DFT results

Task: estimate the r²SCAN result for Ni4LaCaGe2 in P-6m2.
Answer: Ge 4s PDOS per atom integrated over occupied states 1.5, Ge 4s-band center vs. E_F (occupied states) -9.50 eV, Ge 4p PDOS per atom integrated over occupied states 3.4 and Ge 4p-band center vs. E_F (occupied states) -3.50 eV

Q: What does r²SCAN give for TlPbO(AsO4) in C2/c?
A: The Tl 6s PDOS per atom integrated over occupied states is 0.8, the mean energy of the filled thallium 6s states measured from the valence band edge is -5.13 eV, the Tl 6p PDOS per atom integrated over occupied states is 0.7, the mean energy of the filled thallium 6p states measured from the valence band edge is -3.49 eV, the Pb 6s PDOS per atom integrated over occupied states is 1.9 and the mean energy of the filled lead 6s states measured from the valence band edge is -4.87 eV.

Task: estimate the r²SCAN result for BiIrZr in F-43m.
Answer: Zr 4d PDOS per atom integrated over occupied states 3.0, mean energy of the filled zirconium 4d states measured from the valence band edge -2.10 eV, Ir 5d PDOS per atom integrated over occupied states 8.1, mean energy of the filled iridium 5d states measured from the valence band edge -2.64 eV, Bi 6s PDOS per atom integrated over occupied states 1.6 and mean energy of the filled bismuth 6s states measured from the valence band edge -11.52 eV

Task: estimate the r²SCAN result for PdRe3 in P63/mmc.
Answer: Re 5d PDOS per atom integrated over occupied states 5.9, Re 5d-band center vs. E_F (occupied states) -3.43 eV, Pd 4d PDOS per atom integrated over occupied states 9.0 and Pd 4d-band center vs. E_F (occupied states) -4.44 eV

Q: What does r²SCAN+rVV10 give for C3H9AlCl2OSi in P21/c?
A: The C 2p PDOS per atom integrated over occupied states is 3.7, the mean energy of the filled carbon 2p states measured from the valence band edge is -2.37 eV, the O 2p PDOS per atom integrated over occupied states is 5.2, the mean energy of the filled oxygen 2p states measured from the valence band edge is -3.93 eV, the Cl 3p PDOS per atom integrated over occupied states is 5.5 and the mean energy of the filled chlorine 3p states measured from the valence band edge is -1.29 eV.

Task: estimate the r²SCAN+rVV10 result for C24H12Cl4O8S8 in C2/m.
Answer: C 2p PDOS per atom integrated over occupied states 2.5, mean energy of the filled carbon 2p states measured from the valence band edge -6.16 eV, H 1s PDOS per atom integrated over occupied states 0.5, mean energy of the filled hydrogen 1s states measured from the valence band edge -8.04 eV, O 2p PDOS per atom integrated over occupied states 4.7 and mean energy of the filled oxygen 2p states measured from the valence band edge -4.88 eV

Q: What does r²SCAN give for CuPd3Ca2Ge4 in P-4m2?
A: The Ge 4p PDOS per atom integrated over occupied states is 3.1 and the Ge 4p-band center vs. E_F (occupied states) is -3.17 eV.

Task: estimate the r²SCAN result for AgMgCaSr in F-43m.
Answer: Ag 4d PDOS per atom integrated over occupied states 9.9 and Ag 4d-band center vs. E_F (occupied states) -4.56 eV

Q: What does r²SCAN+rVV10 give for C12H15Cl3NO5P in P21?
A: The C 2p PDOS per atom integrated over occupied states is 2.7, the mean energy of the filled carbon 2p states measured from the valence band edge is -4.74 eV, the H 1s PDOS per atom integrated over occupied states is 0.7, the mean energy of the filled hydrogen 1s states measured from the valence band edge is -4.90 eV, the P 3p PDOS per atom integrated over occupied states is 1.2 and the mean energy of the filled phosphorus 3p states measured from the valence band edge is -5.70 eV.

Q: What does r²SCAN give for CuIr5Sc6 in Immm?
A: The Sc 3d PDOS per atom integrated over occupied states is 1.9, the Sc 3d-band center vs. E_F (occupied states) is -2.79 eV, the Ir 5d PDOS per atom integrated over occupied states is 8.1, the Ir 5d-band center vs. E_F (occupied states) is -2.99 eV, the Cu 3d PDOS per atom integrated over occupied states is 9.7 and the Cu 3d-band center vs. E_F (occupied states) is -3.28 eV.

Q: What does r²SCAN give for Ta3Co5 in Cmcm?
A: The Ta 5d PDOS per atom integrated over occupied states is 4.1, the Ta 5d-band center vs. E_F (occupied states) is -3.08 eV, the Co 3d PDOS per atom integrated over occupied states is 7.8 and the Co 3d-band center vs. E_F (occupied states) is -2.53 eV.

Q: What does r²SCAN give for SnAg3Y2Se6 in C2/m?
A: The Se 4p PDOS per atom integrated over occupied states is 4.7 and the Se 4p-band center vs. E_F (occupied states) is -2.91 eV.

Task: estimate the r²SCAN result for MgRa2TeO6 in Fm-3m.
Answer: Te 5s PDOS per atom integrated over occupied states 0.7, mean energy of the filled tellurium 5s states measured from the valence band edge -9.21 eV, Te 5p PDOS per atom integrated over occupied states 1.3, mean energy of the filled tellurium 5p states measured from the valence band edge -4.92 eV, O 2p PDOS per atom integrated over occupied states 5.3 and mean energy of the filled oxygen 2p states measured from the valence band edge -1.77 eV

Q: What does r²SCAN give for CuRh3Ni4 in I4/mmm?
A: The Ni 3d PDOS per atom integrated over occupied states is 8.7, the Ni 3d-band center vs. E_F (occupied states) is -2.24 eV, the Rh 4d PDOS per atom integrated over occupied states is 8.3, the Rh 4d-band center vs. E_F (occupied states) is -3.04 eV, the Cu 3d PDOS per atom integrated over occupied states is 9.7 and the Cu 3d-band center vs. E_F (occupied states) is -2.98 eV.

Task: estimate the r²SCAN result for Ga2Au3Y2 in C2/m.
Answer: Ga 4p PDOS per atom integrated over occupied states 2.5 and Ga 4p-band center vs. E_F (occupied states) -2.99 eV

Task: estimate the r²SCAN+U result for Rb7DyFe6O34P8 in P-1.
Answer: Rb 4p PDOS per atom integrated over occupied states 6.0, mean energy of the filled rubidium 4p states measured from the valence band edge -9.29 eV, Dy 5d PDOS per atom integrated over occupied states 1.2, mean energy of the filled dysprosium 5d states measured from the valence band edge -3.84 eV, Fe 3d PDOS per atom integrated over occupied states 5.6 and mean energy of the filled iron 3d states measured from the valence band edge -5.62 eV